Simulation summary

Crystal & Symmetry & Functional & Volume per atom [Å³/atom] \\
\hline
In2Al3N5 & R-3m & r2SCAN & 10 \\